Simulation summary

BeCdZnSe3 (Imm2, orthorhombic) (-1.2% uniaxial strain along [010]) was studied in mBEEF, where its strain energy per atom equals 1.036 meV per atom and its uniaxial stress σ (positive in tension) equals -1.212 GPa.
low quartz (SiO2) (+1.2% shear strain between [11-20] and [0001]) was studied in LDA, where its strain energy per atom equals 0.284 meV per atom and its shear stress equals 0.615 GPa.